Calculations on the vacancy-Ga pair (VAl–GaAl) in wurtzite aluminum nitride [P6_3mc, no. 186] (charge 0, spin 3/2, about Cs symmetry, nucleus: N with 3 Al at 1.86 to 1.88 Å, with the most spin, mean of 2 alike) with PBEsol on HSE06 geometries yield an isotropic ¹⁴N hfcc of 7.59 MHz, a ¹⁴N anisotropic hyperfine constant b (A∥ = a + 2b) of 9.28 MHz, a ¹⁴N quadrupole coupling constant e²qQ/h of 4.00 MHz and an atomic spin population (Voronoi partitioning) of 0.628 electrons.
With HSE06 hybrid DFT, we obtain for the C-C pair (CN–CB) in hexagonal boron nitride (at the measured lattice, charge +1, spin 1/2, about C2v symmetry, nucleus: N with 1 C at 1.36 Å and 2 B at 1.48 to 1.51 Å, 2.41 Å from the atom with the most spin, mean of 2 alike) an isotropic ¹⁴N hfcc of 2.95 MHz, a ¹⁴N anisotropic hyperfine constant b (A∥ = a + 2b) of 3.93 MHz, a ¹⁴N quadrupole coupling constant e²qQ/h of 1.76 MHz, an electric field gradient asymmetry parameter of 0.35, an atomic spin population (Voronoi partitioning) of 0.072 electrons and a site-projected net spin of s character (PAW sphere) of 0.002 electrons.
With DD-PBE0 on HSE06 geometries, we obtain for the Cd-Ca pair (CdGa–CaGa) in hexagonal gallium nitride (charge +1, spin 3/2, about C1 symmetry, nucleus: N with 3 Ga at 1.96 to 1.98 Å and 1 Ca at 2.26 Å, with the most spin) (remark: a state with opposed spins is lower; the ground state is unsure) an isotropic ¹⁴N hfcc of 8.16 MHz, a ¹⁴N anisotropic hyperfine constant b (A∥ = a + 2b) of 11.2 MHz, a ¹⁴N quadrupole coupling constant e²qQ/h of 3.50 MHz and an atomic spin population (Voronoi partitioning) of 0.705 electrons.